[ωB97M-V//ωB97X-D3(BJ)] pre-reactive complex for gas-phase ligand exchange between Pt(CH2CHCH2)2 and BH3 to form PtH(CH2CHCH2) and BH2CH2CHCH2, spin multiplicity 1 (remark: not checked against measurements): H − H(separated reactants) at 298 K = -41.1 kJ/mol